Calculations on monoclinic NaSbS2 (C2/c) (temperature: 300, bands: hse06, carriers: holes, doping: 19) with strained cells' levels (r2SCAN, without spin-orbit coupling) yield a deformation potential constant for holes of 1.9 eV.
Calculations on Li$_{2}$N$_{3}$ScZr (R3m) with r²SCAN yield a magnetic moment of 0.00 μB/atom.